Computed values

Compound	Case	Functional	Remark	Result
(Na, In)-codoped w-ZnO with Na on 25% and In on 25% of cation sites	zero stress, one Zn24Na12In12O48 SQS supercell, best unconstrained minimum-energy path found for switching 48 f.u.	HSE06 on r2SCAN+rVV10 geometries	not checked against measurements	switching barrier 21.1 meV per formula unit
ZrO2 (Pca2₁) doped with Ce at 12.5% of the cation sublattice	film orientation (001), biaxial strain 0%, one Zr28Ce4O64 SQS, switching path: uniform, polar ↔ spacer layer swap	r2SCAN+rVV10	not checked against measurements	switching barrier 25.8 meV per formula unit; energy of the reversed state relative to the start, with the dopants left in place 5.2 meV per formula unit; spontaneous polarization (half the charge switched along c) 47.4 μC/cm²
polar orthorhombic (Pca21) ZrO2 with Nd on 6.25% of the cation sites and compensating vacancies on 1.56% of the O sites	(001) film at +2% biaxial strain, one quasi-random Zr30Nd2O63 cell, uniform polarization reversal through the tetragonal structure	r2SCAN+rVV10	not checked against measurements; the band's highest image may be no saddle; the tetragonal structure is distorted	switching barrier 36.0 meV per formula unit
polar Pca2₁ Hf0.5Zr0.5O2 containing Lu on 6.25% of cation sites together with compensating O-site vacancies on 1.56% of O sites	film orientation (111), biaxial strain -2%, one Hf15Zr15Lu2O63 SQS, switching path: uniform, polar ↔ spacer layer swap	HSE06 on r2SCAN+rVV10 geometries	not checked against measurements	switching barrier 40.8 meV per formula unit
polar orthorhombic (Pca21) Hf0.5Zr0.5O2 with Al on 6.25% of the cation sites and W on 3.12% of the cation sites	stress-free, one quasi-random Zr15Hf14Al2WO64 cell, uniform polarization reversal with the polar and spacer layers swapping roles	PBEsol	not checked against measurements; another path to the same state is lower	switching barrier 54.1 meV per formula unit
polar o-HfO2 co-doped on the cation sublattice with Sr (3.12%) and W (3.12%)	0 GPa, one Hf30SrWO64 quasirandom supercell, spatially uniform +P to −P switching, tetragonal pathway	r²SCAN	not checked against measurements; probably an upper bound; the tetragonal structure is distorted	switching barrier 61.5 meV per formula unit
polar orthorhombic (Pca21) ZrO2 with Mg on 3.12% of the cation sites and Ta on 6.25% of the cation sites	stress-free, one quasi-random Zr29Ta2MgO64 cell, uniform polarization reversal with the polar and spacer layers swapping roles	HSE06 on r2SCAN+rVV10 geometries	not checked against measurements; the band's highest image may be no saddle; may be too low, as this method's own top may lie elsewhere; another path to the same state is lower	switching barrier 34.0 meV per formula unit
(Ca, Si)-codoped w-AlN with Ca on 16.7% and Si on 16.7% of cation sites	film orientation (0001), biaxial strain +1%, one Al32Ca8Si8N48 SQS, switching path: uniform, via layered hexagonal	LDA	not checked against measurements	switching barrier 380.9 meV per formula unit; energy of the reversed state relative to the start, with the dopants left in place -7.6 meV per formula unit; spontaneous polarization (half the charge switched along c) 123.8 μC/cm²